DFT (LDA) run on Ti₄In₂CO in P3̄m1, No. 164, -1% biaxial strain in the (0001) plane finished: density of states N(E) averaged over approximately EF ± 0.2 eV = 0.525 states/eV per atom
DFT (PBEsol) run on ZrWTe₈ in P422, No. 89, +3.6% biaxial strain in the (001) plane, other dimensions held (remark: doubtful) finished: density of states N(E) averaged over approximately EF ± 0.2 eV = 0.337 states/eV per atom
DFT (PBEsol) run on AuSiAs in F4̄3m, No. 216 finished: density of states N(E) averaged over approximately EF ± 0.2 eV = 0.300 states/eV per atom
DFT (r2SCAN) run on Pb₂BiAsO₆ in P4/mmm, No. 123 finished: density of states N(E) averaged over approximately EF ± 0.2 eV = 0.151 states/eV per atom
DFT (PBE) run on YTaS₂ in R3̄m, No. 166 finished: density of states N(E) averaged over approximately EF ± 0.2 eV = 0.847 states/eV per atom, mean magnitude of the group velocity on the Fermi surface = 3.914 10⁵ m/s
DFT (PBEsol) run on CdHgBiCl in P3m1, at 0.5 GPa finished: density of states N(E) averaged over approximately EF ± 0.2 eV = 0.263 states/eV per atom
DFT (PBEsol) run on TiAl₃ in I4/mmm, No. 139, on the lattice of ZrAl3 finished: density of states N(E) averaged over approximately EF ± 0.2 eV = 0.382 states/eV per atom
DFT (PBE) run on GaAl2 in Cmcm finished: density of states N(E) averaged over approximately EF ± 0.2 eV = 0.411 states/eV per atom
DFT (r2SCAN) run on HfSiTe in P4/nmm, No. 129 finished: density of states N(E) averaged over approximately EF ± 0.2 eV = 0.140 states/eV per atom
DFT (PBE) run on WB₄ in Immm, No. 71, +1.5% biaxial strain in the (001) plane, other dimensions held finished: density of states N(E) averaged over approximately EF ± 0.2 eV = 0.087 states/eV per atom
DFT (r2SCAN) run on PtPdGeSi in P21/m, -0.5% biaxial strain in the (100) plane finished: density of states N(E) averaged over approximately EF ± 0.2 eV = 0.250 states/eV per atom, E_strained − E_unstrained = 0.604 meV atom⁻¹, average in-plane stress (tensile positive) = -1.174 GPa
DFT (PBEsol) run on HfNi₅ in F4̄3m, No. 216, at 10 GPa finished: density of states N(E) averaged over approximately EF ± 0.2 eV = 1.105 states/eV per atom, highest spin moment of any atom = 0.000 Bohr magnetons
DFT (r2SCAN) run on Ta in Pm3̄n, No. 223 finished: density of states N(E) averaged over approximately EF ± 0.2 eV = 0.761 states/eV per atom, E − E_bcc = 12.76 meV atom⁻¹
DFT (PBEsol) run on TaMoS₄, two-dimensional crystal, +3% biaxial strain in its plane finished: density of states N(E) averaged over approximately EF ± 0.2 eV = 0.406 states/eV per atom
PBE+D3(BJ) run on GaAl2PN4 in Pmm2, on the lattice of GaAl2BN4 finished: density of states N(E) averaged over approximately EF ± 0.2 eV = 0.217 states/eV per atom
DFT (LDA) run on TaNbP₂ in Pmm2, No. 25, -1% biaxial strain in the (001) plane (remark: doubtful) finished: density of states N(E) averaged over approximately EF ± 0.2 eV = 0.111 states/eV per atom
DFT (PBE) run on Ag₂PdSn in Pm, No. 6 finished: density of states N(E) averaged over approximately EF ± 0.2 eV = 0.379 states/eV per atom
DFT (r2SCAN) run on Fe₂CoPt in Pmmm, No. 47 finished: density of states N(E) averaged over approximately EF ± 0.2 eV = 0.806 states/eV per atom, mean magnitude of the group velocity on the Fermi surface = 3.458 10⁵ m/s, spin polarization P close to the Fermi level = -67.27 %, highest spin moment of any atom = 3.023 Bohr magnetons
DFT (LDA) run on Mn₃Ni₂AgP₃ in Amm2, No. 38, -1.6% biaxial strain in the (001) plane finished: density of states N(E) averaged over approximately EF ± 0.2 eV = 0.618 states/eV per atom, spin polarization P close to the Fermi level = -38.85 %, highest spin moment of any atom = 1.907 Bohr magnetons
LDA (VWN) run on L12 NbRh₃ finished: density of states N(E) averaged over approximately EF ± 0.2 eV = 0.553 states/eV per atom, mean magnitude of the group velocity on the Fermi surface = 5.321 10⁵ m/s
SCAN run on TaVWC₂ in R3m, No. 160 finished: density of states N(E) averaged over approximately EF ± 0.2 eV = 0.577 states/eV per atom
rev-vdW-DF2 run on SnPtTe₄ in P2/m, No. 10, +2% uniaxial strain along [010] finished: density of states N(E) averaged over approximately EF ± 0.2 eV = 0.359 states/eV per atom
RPBE run on LiLaIn₆ in P4/mmm, No. 123, +1% uniaxial strain along [110] finished: density of states N(E) averaged over approximately EF ± 0.2 eV = 0.480 states/eV per atom
WC run on MnFe₂ in P3̄m1, No. 164 finished: density of states N(E) averaged over approximately EF ± 0.2 eV = 1.563 states/eV per atom, mean magnitude of the group velocity on the Fermi surface = 3.062 10⁵ m/s